Within PBE+D3(BJ), In$_{\mathrm{Sn}}$ in a sheet of ZnSnS$_{2}$ (11.1% In doping) (remark: doubtful) is found to have an E$_{vac}$ − E$_{VBM}$ of 5.4 eV.
A freestanding sheet of ordered MoS$_{0.5}$Se$_{1.5}$ [P2/m] (1-layer slab) was studied in LAK (remark: doubtful), where its E$_{vac}$ − E$_{VBM}$ equals 5.4 eV.
Within DFT-PBE, the (11-20) surface of AlGa$_{2}$P$_{2}$Sb [P3m1] (8.1-Å-thick slab) is found to have an E$_{vac}$ − E$_{VBM}$ of 5.0 eV.
The (10-10) surface of wurtzite cadmium selenide (11.2-Å-thick slab) was studied in DFT-PBE, where its E$_{vac}$ − E$_{VBM}$ equals 5.6 eV. Experiment gives CdSe (wurtzite, P63mc) an ionisation energy of 6.62 eV (photothreshold).
Within HSE06@PBE, a freestanding sheet of ZrMo$_{2}$O$_{8}$ (zirconium molybdate) [P-3m1] (1-layer slab) is found to have an E$_{vac}$ − E$_{VBM}$ of 10.0 eV.
Vac$_{\mathrm{Te}}^{×}$ (next to 3 P) in a sheet of AsPTe$_{3}$ (30-atom supercell) was studied in DFT (LDA) (remark: doubtful), where its E$_{vac}$ − E$_{VBM}$ equals 4.3 eV.
The (11-20) surface of PbSrCl$_{4}$ [R-3m] (7.5-Å-thick slab) was studied in PBE0@PBE, where its E$_{vac}$ − E$_{VBM}$ equals 7.7 eV.
Within DFT-r2SCAN, the (10-10) surface of Cu2InAlO4 [P-3m1] (13.3 Å film) is found to have an E$_{vac}$ − E$_{VBM}$ of 4.8 eV.